DFT results

Ca2AgSi3 (Fmmm) by DFT (PBE) => net magnetization 0.00 μB per atom
Ni2SnSeS3 (#38) by r2SCAN meta-GGA => net magnetization 0.00 μB per atom
Mg3TeS2 (P61) by r2SCAN meta-GGA => net magnetization 0.00 μB per atom
Ba4FeO5 (#47) by HSE06 hybrid DFT => net magnetization 0.00 μB per atom
Pb2(BO3)Br (P321) by DFT (PBE) => net magnetization 0.00 μB per atom
GdAuZn2 (Fm-3m) by r2SCAN meta-GGA => net magnetization 0.00 μB per atom
Cs2ZnHfS4 (#70) by DFT (PBE) => net magnetization 0.00 μB per atom
Au2SiTe (P-4m2) by r2SCAN+rVV10 => net magnetization 0.00 μB per atom
MgRu (#221) by DFT (PBE) => net magnetization 0.00 μB per atom
SrNdON (P21/c) by DFT (PBE) (remark: 4f moments left out) => net magnetization 0.00 μB per atom
Pb2YF7 (#79) by r2SCANh => net magnetization 0.00 μB per atom
Ca2Cu3O6 (#10) by DFT (PBEsol) (remark: the magnetic order is undecided) => net magnetization 0.00 μB per atom